DFT results

formula, case, theory, remark, transition level above valence band of Al0.25Ga0.75N (0/-1) [eV]
N dangling bond (two Si back-bonds) carrying added F in the interface region of Si₃N₄ on polar Al₀.₂₅Ga₀.₇₅N, "4.6 Å into the amorphous Si3N4 from interface 2, the N face, (000-1), of Al0.25Ga0.75N against Si3N4", r²SCAN, one site in one model; a lower structure may be missing; the passivant doesn't stay bonded at the defect; the defect moves or rebonds away from this site; a nearby site is lower; a lower state of another sort isn't counted; the same calculation in HSE06 missed its lab check, 1.23